Computed values

[r2SCAN+rVV10] I4Tl2Zn in P21: magnetic moment per atom = 0.00 μB/atom
[GGA-PBE] CsSb(PO4)2 in P-3: magnetic moment per atom = 0.00 μB/atom
[PBE+U] F3NaNi in Pm-3m: magnetic moment per atom = 0.00 μB/atom; vs expt.: F3NaNi (phase not stated): saturation moment per atom = 0.0118 μB (in a saturating field, 77 K, weak ferromagnetic moment of canted antiferromagnet)
[r²SCAN] Sr2MnReO6 in C2/m: magnetic moment per atom = 0.00 μB/atom; vs expt.: Sr2MnReO6 (double perovskite, P21/c): saturation moment per atom = 0.28 μB (4.2 K, at 5 T)
[r²SCAN] Cs2PbAuF6 in Fm-3m: magnetic moment per atom = 0.00 μB/atom
[r²SCAN] O4RaSrZr in C2/m: magnetic moment per atom = 0.00 μB/atom
[r2SCAN+rVV10] LaNaO4Yb2 in I4/mmm: magnetic moment per atom = 0.00 μB/atom
[r²SCAN] F6MgSn2 in Pa-3: magnetic moment per atom = 0.00 μB/atom
[r2SCAN+rVV10] Cl3NbS in P2/c: magnetic moment per atom = 0.00 μB/atom
[HSEsol] ordered Rb0.5Li0.5AlSe2 in Pma2: magnetic moment per atom = 0.00 μB/atom
[r²SCAN] Co2P in Fm-3m: magnetic moment per atom = 0.00 μB/atom
[r²SCAN] LiRhS2 in R-3m: magnetic moment per atom = 0.00 μB/atom
[GGA-PBE] B2SiW5 in I4/mcm: magnetic moment per atom = 0.00 μB/atom
[r²SCAN] Cs2S3Sn2 in I-4: magnetic moment per atom = 0.00 μB/atom
[r2SCAN+U] CsO5V2 in P4/nmm: magnetic moment per atom = 0.00 μB/atom
[PBE+D3] Br2FSb in I-4: magnetic moment per atom = 0.00 μB/atom
[r²SCAN] La2O12Rb3Ta3 in P1: magnetic moment per atom = 0.00 μB/atom
[r²SCAN] GeMn4P3Sr2 in C2/m: magnetic moment per atom = 0.00 μB/atom
[r2SCAN+rVV10] skutterudite As3Co in Im-3: magnetic moment per atom = 0.00 μB/atom
[r2SCAN+rVV10] Cs3FeSe3 in C2/m: magnetic moment per atom = 0.00 μB/atom
[r2SCAN+D4] CN2Zn in Cm: magnetic moment per atom = 0.00 μB/atom
[GGA-PBE] ScOs2Ga in Fm-3m: magnetic moment per atom = 0.00 μB/atom
[r²SCAN] GeNaO5V in Cc: magnetic moment per atom = 0.00 μB/atom
[GGA-PBE] CdF6Fe2 in C2/m: magnetic moment per atom = 0.00 μB/atom